First-principles data

rev-vdW-DF2 run on Al(CH3CH(CH2)CH3)Cl adsorbed on Al/Sc-terminated Al3Sc(111) finished: shortest bond from adsorbate Al to surface Al = 2.64 angstrom, shortest Al–Sc bond length between adsorbate and surface = 3.00 angstrom, shortest Cl–Sc bond length between adsorbate and surface = 2.63 angstrom, internal Al-C bond length of the adsorbate = 1.99 angstrom, maximum C-C bond length within the adsorbate = 1.54 angstrom, internal Al-Cl bond length of the adsorbate = 2.28 angstrom
rev-vdW-DF2 run on Al(N(CH3)2)3I adsorbed on Al-terminated θ-CuAl2(001) finished: shortest bond from adsorbate Al to surface Al = 3.04 angstrom, shortest N–Al bond length between adsorbate and surface = 2.06 angstrom, longest aluminum-nitrogen bond length in the adsorbate = 1.96 angstrom, internal C-N bond length of the adsorbate = 1.49 angstrom, internal Al-I bond length of the adsorbate = 2.59 angstrom
rev-vdW-DF2 run on Al(Me-amd)(CH3) adsorbed on Al-terminated RuAl(100), Me-amd: N,N'-dimethylacetamidinate finished: shortest bond from adsorbate Al to surface Al = 2.58 angstrom, shortest N–Al bond length between adsorbate and surface = 2.03 angstrom, shortest C–Al bond length between adsorbate and surface = 2.04 angstrom, longest aluminum-carbon bond length in the adsorbate = 2.50 angstrom, longest aluminum-nitrogen bond length in the adsorbate = 1.96 angstrom, longest carbon-nitrogen bond length in the adsorbate = 1.56 angstrom
rev-vdW-DF2 run on AlH2(CH3) adsorbed on Al-terminated Al3Ta(110) finished: shortest bond from adsorbate Al to surface Al = 2.64 angstrom, shortest Al–Ta bond length between adsorbate and surface = 2.80 angstrom, shortest H–Al bond length between adsorbate and surface = 1.74 angstrom, internal Al-C bond length of the adsorbate = 1.97 angstrom, internal C-H bond length of the adsorbate = 1.10 angstrom, internal Al-H bond length of the adsorbate = 1.79 angstrom